Computed values

optB86b-vdW gives MgAl<sub>2</sub>B<sub>6</sub> (P6/mmm) a volume of 9 Å³ per atom.